{"formula": "Cu2ZrIn", "sg": "Fm-3m", "case": "(110) surface, ending in Cu2ZrIn over Cu2ZrIn", "xc": "r²SCAN", "outward shift δz of outer Cu atoms with respect to mid-slab [Å]": -0.02, "outward shift δz of outer Zr atoms with respect to mid-slab [Å]": -0.09, "outward shift δz of outer In atoms with respect to mid-slab [Å]": 0.17}
{"formula": "RuTiSi (011)", "sg": "Ima2", "case": "terminated by Si over Ti2Ru2", "xc": "r²SCAN", "work function Φ [eV]": 4.30}
{"formula": "antimony trioxide (Sb2O3)", "sg": "Pccn", "case": "Cu interstitial", "xc": "HSE", "charge-state transition level (+2/+1) referenced to the VBM [eV]": 0.72, "charge-state transition level (+2/+1) under the CBM [eV]": 2.47, "charge-state transition level (+1/−1) referenced to the VBM [eV]": 2.74, "charge-state transition level (+1/−1) under the CBM [eV]": 0.45}
{"formula": "W7MoSe16", "sg": "P-6m2", "case": "(0001) surface, ending in 4 Se over 4 W, from the bulk band edges", "xc": "HSE", "EA [eV]": 3.73}
{"formula": "tetragonal diplatinum silicide", "case": "neutral Pt vacancy, in the platinum-rich limit", "xc": "r²SCAN", "unrelaxed E_form [eV]": 1.97, "ΔM_tot [Bohr magnetons]": 0.0}
{"formula": "indium gallium zinc oxide (ZnInGaO4)", "sg": "R3m", "case": "Pt-for-In substitution, in the growth limit that most favours this defect", "xc": "r2SCAN with HSE06 band edges", "remark": "further charges may be stable", "ΔH_f (E_F = E_VBM + E_g/2) [eV]": -0.14}
{"formula": "UBiSe4", "sg": "C2/m", "xc": "r2SCAN+rVV10", "magnetic moment [Bohr magnetons per atom]": 0.00}
{"formula": "Bi2O2(SeO4)", "sg": "Ccce", "case": "O vacancy, site 16i at 0.16 0.18 0.41, in equilibrium with the phases into which the crystal would decompose", "xc": "r2SCAN with HSE06 band edges", "remark": "further charges may be stable", "defect formation energy ΔH_D,q (q = +2, E_F = E_V) [eV]": -2.05, "defect formation energy ΔH_D,q (q = 0, E_F = E_V) [eV]": 0.23}